First-principles data

Crystal & Case & Functional & Remark & Lowest single-hop barrier (charge 0, the O-O bond passes to another pair of O) [eV] \\
\hline
O at an interstitial site in low-density amorphous InGaZnO$_{4}$, ρ = 5.53 g cm⁻³ & average over sites & HSE06 (relaxed in HSE06) & a learned potential made the glass; not checked against measurements; it may sooner change its charge at most sites; a lower hop is often missed & 1.55 \\